{"compound": "InAl2NAs2", "space_group": "P3m1, #156", "system": "biaxially strained by -1.5% in the (0001) plane", "method": "DFT-PBEsol", "lowest optical phonon frequency at Γ (imaginary shown as negative) [cm-1]": 50.39}